First-principles data

MACE-MPA-0 (machine-learned potential) gives the Ru-Ni-Cu compound Ru2Ni3Cu2 (R-3m, no. 166) an isotropic shear modulus μ (Hill approximation) of 96.25 GPa, a Young's modulus (Voigt–Reuss–Hill average) of 250.2 GPa, an elastic constant C11 of 375.4 GPa, an elastic constant C12 of 153.0 GPa, an elastic constant C13 of 121.2 GPa and an elastic constant C33 of 338.3 GPa. PET-OMat-S (machine-learned potential) gives Hf2FeCu (P4/mmm) an isotropic shear modulus μ (Hill approximation) of 45.99 GPa, a Young's modulus (Voigt–Reuss–Hill average) of 123.9 GPa, an elastic constant C11 of 196.5 GPa, an elastic constant C12 of 94.22 GPa, an elastic constant C13 of 112.3 GPa and an elastic constant C33 of 182.8 GPa. PET-OMat-S (machine-learned potential) predicts that TaPd9Sb2 (tantalum palladium antimonide) (P4/mmm, no. 123) has an isotropic shear modulus μ (Hill approximation) of 40.69 GPa, a Young's modulus (Voigt–Reuss–Hill average) of 111.9 GPa, an elastic constant C11 of 208.4 GPa, an elastic constant C12 of 137.1 GPa, an elastic constant C13 of 120.2 GPa and an elastic constant C33 of 181.6 GPa. DFT-PBEsol predicts that Cs1 Hg2 Se3 Te1 Tl1 (P1, no. 1) has an isotropic shear modulus μ (Hill approximation) of 7.02 GPa, a Young's modulus (Voigt–Reuss–Hill average) of 18.03 GPa, a maximum phonon frequency at Γ (simulation cell) of 234.3 cm-1, a median energy of optical transitions of 3.495 eV, an alloy formation enthalpy from the I222 parent compounds CsHg2TlTe4 and CsHg2TlSe4 of 4.310 meV atom⁻¹ and a Hill-averaged Poisson ratio of 0.284. DFT-PBEsol predicts that KH (Fm-3m) has an isotropic shear modulus μ (Hill approximation) of 11.41 GPa, a Young's modulus (Voigt–Reuss–Hill average) of 27.44 GPa, an elastic constant C11 of 33.69 GPa, an elastic constant C12 of 6.26 GPa, an elastic constant C44 of 10.08 GPa and a Hill-averaged Poisson ratio of 0.203. DFT-r2SCAN gives SnSi4Ge4C (Cm) an isotropic shear modulus μ (Hill approximation) of 61.12 GPa, a Young's modulus (Voigt–Reuss–Hill average) of 148.7 GPa, a Hill-averaged Poisson ratio of 0.216, a theoretical Vickers hardness (H_v, empirical model) of 9.229 GPa, a longitudinal sound speed in the polycrystalline material of 6.162 km/s and a S-wave velocity of the polycrystalline material of 3.708 km/s. PET-OMAD-S (machine-learned potential) predicts that Bi1 Hg4 In2 Sb1 Sr2 (Cm, no. 8) has an isotropic shear modulus μ (Hill approximation) of 14.89 GPa, a Young's modulus (Voigt–Reuss–Hill average) of 39.91 GPa, a maximum phonon frequency at Γ (simulation cell) of 139.5 cm-1, an alloy formation enthalpy from the C2/m parent compounds SrHg2InBi and SrHg2InSb of 0.760 meV atom⁻¹, a Hill-averaged Poisson ratio of 0.340 and a longitudinal sound speed in the polycrystalline material of 2.585 km/s. PET-OMat-S (machine-learned potential) predicts that Ge2 Ni3 Pd1 Si2 Ti2 (C2, no. 5) has an isotropic shear modulus μ (Hill approximation) of 44.64 GPa, a Young's modulus (Voigt–Reuss–Hill average) of 121.6 GPa, a maximum phonon frequency at Γ (simulation cell) of 458.5 cm-1, an alloy formation enthalpy from the I4mm parent compounds TiNi2SiGe and TiPd2SiGe of 12.97 meV atom⁻¹, a Hill-averaged Poisson ratio of 0.362 and a longitudinal sound speed in the polycrystalline material of 5.507 km/s. PET-MAD-S 1.6 (machine-learned potential) gives As4 Be1 Ge2 Zn1 (I-4, no. 82) an isotropic shear modulus μ (Hill approximation) of 44.82 GPa, a Young's modulus (Voigt–Reuss–Hill average) of 110.2 GPa, an elastic constant C11 of 108.9 GPa, an elastic constant C12 of 46.93 GPa, an elastic constant C13 of 46.85 GPa and an elastic constant C33 of 110.8 GPa. DFT-PBEsol predicts that K2 Mg1 S2 Se2 Zr1 (P2/m, no. 10) has an isotropic shear modulus μ (Hill approximation) of 26.70 GPa, a Young's modulus (Voigt–Reuss–Hill average) of 66.94 GPa, a maximum phonon frequency at Γ (simulation cell) of 288.7 cm-1, an alloy formation enthalpy from the P2/m parent compounds K2MgZrS4 and K2MgZrSe4 of 4.007 meV atom⁻¹, a Hill-averaged Poisson ratio of 0.254 and a longitudinal sound speed in the polycrystalline material of 4.752 km/s. PET-MAD-S 1.6 (machine-learned potential) gives Ga2 In1 Rh8 Ti2 Zn3 (I4/mmm, no. 139) an isotropic shear modulus μ (Hill approximation) of 72.03 GPa, a Young's modulus (Voigt–Reuss–Hill average) of 189.7 GPa, a maximum phonon frequency at Γ (simulation cell) of 292.5 cm-1, an alloy formation enthalpy from the P4/mmm parent compounds TiRh4Zn2Ga and TiRh4In2Ga of 7.740 meV atom⁻¹, a Hill-averaged Poisson ratio of 0.317 and a longitudinal sound speed in the polycrystalline material of 5.165 km/s. MACE-MPA-0 (machine-learned potential) gives Ba1 Nb2 O12 Pb3 Ti2 (I4mm, no. 107) an isotropic shear modulus μ (Hill approximation) of 51.99 GPa, a Young's modulus (Voigt–Reuss–Hill average) of 131.7 GPa, a maximum phonon frequency at Γ (simulation cell) of 604.8 cm-1, an alloy formation enthalpy from the P4/mmm parent compounds Pb2TiNbO6 and Ba2TiNbO6 of -11.35 meV atom⁻¹, a Hill-averaged Poisson ratio of 0.267 and a longitudinal sound speed in the polycrystalline material of 4.678 km/s.